DFT results

compound & space group & system & method & remark & result \\
\hline
tetragonal CoPtCu$_{2}$ & P4mm & - & DFT (PBEsol) & - & energy of formation 0.00 eV per atom \\
monoclinic MgCd$_{3}$Zn$_{2}$O$_{6}$ & Cm & +1.6% (001) biaxial strain, out-of-plane dimension fixed & DFT (r2SCAN) & - & calculated smallest direct gap 0.724 eV \\
cubic antiperovskite Ca$_{3}$NBi & - & - & DFT (PBEsol) & - & mean electron mass 0.13 electron masses \\
monoclinic Nb$_{2}$Se$_{3}$ & P2$_{1}$/m & -1.5% (001) biaxial strain, out-of-plane dimension fixed & GFN1-xTB (tight binding) & - & density of states within about 0.2 eV of the Fermi level 0.870 states/eV per atom; energy relative to the unstrained cell 2.642 meV/atom; mean in-plane stress, positive in tension -2.140 GPa \\
monoclinic AgAu$_{3}$S$_{2}$ & C2/m & - & DFT (r2SCAN) & - & mean electron mass 0.30 electron masses \\
HfSi5N8 & Pm & - & DFT (PBE) & - & volume 11.6 Å³ per atom \\
rhombohedral AgBiO$_{2}$ & R$\bar{3}$m & - & PBE+D3(BJ) & - & mean electron mass 0.43 electron masses \\
TiNiSi2 & P4/mmm & +0.8% uniaxial strain along [001] & DFT (PBEsol) & - & calculated band gap 0.00 eV \\
trigonal ScAlN$_{2}$ & P3m1 & - & DFT (PBE) & - & mean electron mass 1.10 electron masses \\
ScIn3N4 & Pm-3m & - & DFT (PBEsol) & without LO-TO splitting & top optical phonon 490 cm⁻¹ \\
tetragonal Co$_{2}$PtPd & P4mm & under biaxial strain of -3.6% in the (110) plane & EAM (force field) & - & volume 12.7 Å³ per atom \\
tetragonal Ga$_{4}$Al$_{2}$P$_{3}$Sb$_{3}$ & P$\bar{4}$m2 & ordering with P$\bar{4}$m2 symmetry, 44% of pairs unlike & DFT (PBE) & - & energy of formation -0.25 eV per atom \\